Simulation summary

Crystal, Space group, Functional, Remark, "E_mix (ref. Ba2PtCuSb2 and Ba2PtZnSb2, both P-6m2) [meV atom⁻¹]"
Ba4Pt2ZnCuSb4, Imm2, r²SCAN, doubtful: the cell and its end members may not have kept one structure, -29.75